Computed values

Formula; Space group; Theory; Result
YTaRh₂; P4/mmm; DFT-r2SCAN; "electrons per atom (filled shells, Y 4d) 2.1; band centre from the Fermi level (filled shells, Y 4d) -2.06 eV; electrons per atom (filled shells, Ta 5d) 3.8; band centre from the Fermi level (filled shells, Ta 5d) -3.51 eV; electrons per atom (filled shells, Rh 4d) 8.3; band centre from the Fermi level (filled shells, Rh 4d) -3.15 eV"
Co2(TeO3)F2; Pnma; r²SCAN+U; "field gradient Vzz (F) -5.58 ×10²¹ V/m²; field gradient's asymmetry (F) 0.60"
EuYSi2O7; C2; DFT-r2SCAN; "electron density of states mass 9.8 m_e; effective density of conduction states at 300 K 7.6e+20 per cm³; distance to the next conduction band of its spin 4.61 eV; distance to the conduction bottom of the other spin 3.85 eV; hole mass 5.9 m_e; hole density of states mass 5.1 m_e"
MgPdP; P2₁/m; DFT-r2SCAN; "states at the Fermi level per eV per atom of its element (Pd 4d) 0.42; states at the Fermi level per eV per atom of its element (P 3p) 0.65"
Na₂YbGeO₄; I4̄2m; DFT-r2SCAN; "energy above hull 146 meV/atom; cohesive energy 4.62 eV/atom; density 4.95 g/cm³; formation energy with spin-orbit coupling -2.196 eV/atom"
Mn₂VGa; Fm3̄m; DFT-r2SCAN; "electrons per atom (filled shells, Mn 3d) 5.7; band centre from the Fermi level (filled shells, Mn 3d) -2.77 eV; electrons per atom (filled shells, V 3d) 3.9; band centre from the Fermi level (filled shells, V 3d) -2.03 eV; electrons per atom (filled shells, Ga 4s) 1.3; band centre from the Fermi level (filled shells, Ga 4s) -7.58 eV"
Sc(SeO3)Br; Pnma; DFT-r2SCAN; "electrons per atom (filled shells, Sc 3d) 1.2; band centre from the valence band top (filled shells, Sc 3d) -2.98 eV; electrons per atom (filled shells, Se 4p) 2.1; band centre from the valence band top (filled shells, Se 4p) -5.16 eV; electrons per atom (filled shells, Br 4p) 5.5; band centre from the valence band top (filled shells, Br 4p) -0.91 eV"
Gd₅Tc₂O₁₂; C2/m; DFT-r2SCAN; distance to the next valence band of its spin 0.03 eV
Fr2KAuF6; Fm-3m; r²SCAN shifted to the HSE06 gap; "onset of direct absorption at 10 per μm 3.12 eV; direct absorption at 589 nm 0.00 per μm; efficiency of an ideal solar cell 0.5 μm thick by direct absorption 1.1 %"
Mo2Ir5Pd; Amm2; DFT-r2SCAN; "mean Bader basin volume (Mo) 11.8 Å³; mean Bader basin volume (Ir) 15.7 Å³; mean Bader basin volume (Pd) 13.6 Å³"
Rh₄Ir₅; I4/mmm; DFT-r2SCAN; "field gradient Vzz (Rh) -0.63 ×10²¹ V/m²; field gradient's asymmetry (Rh) 0.61"
La4MnSi3O13; P63; r²SCAN+U; "electrons per atom (filled shells, Si 3p) 0.9; band centre from the valence band top (filled shells, Si 3p) -4.37 eV; electrons per atom (filled shells, O 2p) 5.0; band centre from the valence band top (filled shells, O 2p) -2.67 eV"